DFT results

We ran r²SCAN+rVV10 on MoPb12KS14 (101) (P1) and found that its surface energy is 0.46 J m⁻².
When the (011) surface of Cu(HSO4)2 (P21/c) is calculated with r²SCAN+U+rVV10, the surface energy is 0.26 J m⁻².
We ran r²SCAN+rVV10 on Ga3Co (111) (P4_2/mnm) (non-spin-polarized) and found that its surface energy is 1.29 J m⁻².
We ran r2SCAN meta-GGA on Pt5Mg3B (10-11) (P6_3/mcm) (remark: perhaps lowered by a distortion) and found that its surface energy is 1.13 J m⁻².
We ran r2SCAN meta-GGA on Na3BO4 (100) (P2_1/c) and found that its surface energy is 0.52 J m⁻².
We ran r²SCAN+D4 on the (011) facet of (C16H17ONSe)(C16H17O2N) (P1) and found that its surface energy is 0.09 J m⁻².
When Ti6Au2N5 (001) (P4/mmm) is calculated with r2SCAN meta-GGA, the surface energy is 0.42 J m⁻².
When the (106) surface of BeZn2Si3As6 (I-42d) is calculated with r2SCAN meta-GGA, the surface energy is 0.86 J m⁻².